- ZrTi3Si3Ge [Pm], +5.4% shear strain between [100] and [010]: PET-MAD-S 1.6 (machine-learned potential) E_strain 10.37 meV per atom, τ 3.981 GPa